1. rhombohedral MnW$_3$Se$_8$ (space group R$\bar{3}$m, no. 166): hybrid DFT (HSE06) largest spin moment on one atom 3.887 μB
2. tetragonal GaCrBr$_2$F (space group P4/mmm, no. 123), spins antiparallel between neighbouring (001) planes: hybrid DFT (HSE06) largest spin moment on one atom 3.674 μB
3. rhombohedral FeRuMg$_2$O$_6$ (space group R3, no. 146), R3 ordered phase, 77% dissimilar pairs: DFT (r2SCAN) (remark: doubtful) largest spin moment on one atom 4.034 μB
4. orthorhombic FeSc$_3$O$_6$ (space group Cmc2$_1$, no. 36), FM: WC largest spin moment on one atom 3.886 μB